{"formula": "RhIrS3", "sg": "R-3", "xc": "r2SCAN+rVV10", "net magnetic moment μ [Bohr magnetons per atom]": 0.00}
{"formula": "SrC3F", "sg": "#164", "xc": "DFT (r2SCAN)", "net magnetic moment μ [Bohr magnetons per atom]": 0.00}
{"formula": "InS", "sg": "#58", "xc": "hybrid DFT (HSE06)", "net magnetic moment μ [Bohr magnetons per atom]": 0.00}
{"formula": "TlYSe4", "sg": "#140", "xc": "r2SCAN+rVV10", "net magnetic moment μ [Bohr magnetons per atom]": 0.00}